Computed values

r2SCAN run on Ag1 Co2 Ti2 in P4/mbm, No. 127 finished: plasma frequency ωp = 2.67 eV, root mean square (RMS) electron velocity on the Fermi surface = 2.63 ×10⁵ m/s, λ × ρ0 = 19.8 ×10⁻¹⁶ Ω m², ωp,min = 2.57 eV, ωp,max = 2.88 eV, resistivity × MFP along the best axis = 17.3 ×10⁻¹⁶ Ω m²
r2SCAN run on Al2 Ir1 Sr1 in R3m, No. 160 finished: plasma frequency ωp = 4.41 eV, root mean square (RMS) electron velocity on the Fermi surface = 6.77 ×10⁵ m/s, λ × ρ0 = 18.6 ×10⁻¹⁶ Ω m², ωp,min = 1.59 eV, ωp,max = 5.28 eV, resistivity × MFP along the best axis = 13.3 ×10⁻¹⁶ Ω m²
r2SCAN run on Ga7 La2 Pt1 in P4mm, No. 99 finished: plasma frequency ωp = 3.24 eV, root mean square (RMS) electron velocity on the Fermi surface = 5.79 ×10⁵ m/s, λ × ρ0 = 29.8 ×10⁻¹⁶ Ω m², ωp,min = 2.11 eV, ωp,max = 3.68 eV, resistivity × MFP along the best axis = 23.6 ×10⁻¹⁶ Ω m²
r2SCAN run on Co2 Ga1 Mo1 in Fm-3m, No. 225 finished: plasma frequency ωp = 3.62 eV, root mean square (RMS) electron velocity on the Fermi surface = 3.03 ×10⁵ m/s, λ × ρ0 = 13.0 ×10⁻¹⁶ Ω m², current spin polarisation P = 94 %